{"compound": "YO", "space_group": "R-3m", "system": "neutral Y vacancy (14-fold site), 28-atom cell", "method": "r²SCAN+D3(BJ)-ATM", "M_tot per cell [μB]": 1, "maximum local spin moment [μB]": 0.027}
{"compound": "Ti2PdCu2Zn2", "space_group": "R-3m", "method": "HISS", "average DOS within approximately ±0.2 eV of the Fermi level [states/eV per atom]": 0.287, "spin polarization near the Fermi level [%]": -11.08, "maximum local spin moment [μB]": 0.553}
{"compound": "LaFe2AsN", "space_group": "Cmcm", "method": "MACE-MPA-0 (machine-learned potential)", "K_0 [GPa]": 82}
{"compound": "Rb2NaZrOF5", "space_group": "I4mm", "method": "SevenNet-l3i5+D3(BJ) (machine-learned potential)", "remark": "without LO-TO splitting", "highest optical phonon frequency at Γ [cm^-1]": 791}
{"compound": "LuHOSe", "space_group": "No. 11", "system": "(010)-oriented surface, 5.8 Å film", "method": "TASK", "E_vac − E_CBM [eV]": 0.96}
{"compound": "V2S", "space_group": "No. 129", "method": "PBEsol+DMFT", "largest long-lived d-shell local moment in the paramagnetic state [μB]": 0.214, "highest instantaneous on-site magnetic moment of the d electrons [μB]": 1.860}
{"compound": "ReGa3", "space_group": "No. 136", "system": "(100)-oriented surface, 9.7 Å film", "method": "DFT-PBEsol", "average DOS within approximately ±0.2 eV of the Fermi level [states/eV per atom]": 0.487}
{"compound": "L10 AuCu", "system": "Ti_Cu, 1 in 16", "method": "DFT-PBEsol", "average DOS within approximately ±0.4 eV of the Fermi level [states/eV per atom]": 0.354}
{"compound": "Ga2AlNAs2", "space_group": "No. 8", "system": "(010)-oriented surface, 7.5 Å film", "method": "DFT-HSE06", "E_vac − E_CBM [eV]": 3.54}
{"compound": "SiO2", "space_group": "No. 5", "system": "Sb_Si (site 4 of 4), 25% Sb", "lab value": "undoped SiO2 (phase not stated): band gap = 9.0 eV (300 K)", "method": "DD-RSH-CAM", "remark": "doubtful", "theoretical widest gap in the density of states around E_F [eV]": 5.258}
{"compound": "Ca3CuN2O", "space_group": "No. 123", "system": "(110)-oriented surface, 12.3 Å film", "method": "r²SCAN+rVV10", "work function φ [eV]": 3.42}
{"compound": "CoCuO3", "space_group": "No. 148", "system": "Rh_Co, 1 in 8", "method": "r²SCAN+rVV10", "remark": "doubtful: the cells may be in different spin or electronic states, so their differences needn't come from the stated change", "M_tot per cell [μB]": 15.95}
{"compound": "Cs3IrH6", "space_group": "No. 225", "system": "(110)-oriented surface, 9.5 Å film", "method": "DFT-HSE06", "E_vac − E_VBM [eV]": 3.99}
{"compound": "ilmenite-type CuVO3", "space_group": "No. 148", "system": "Ir_Cu, 1 in 8", "method": "vdW-DF-cx", "M_tot per cell [μB]": 2, "maximum local spin moment [μB]": 0.500}
{"compound": "CsYZnTe3", "space_group": "No. 63", "system": "Bi_Te (6-fold site), 1 in 18", "method": "BEEF-vdW", "remark": "doubtful: it includes the strain energy of another functional's geometry", "substitution energy [eV]": 2.23}
{"compound": "ilmenite-type LiNbO3", "system": "Si_O, 1 in 24", "method": "DFT-r2SCAN", "substitution energy [eV]": 7.58}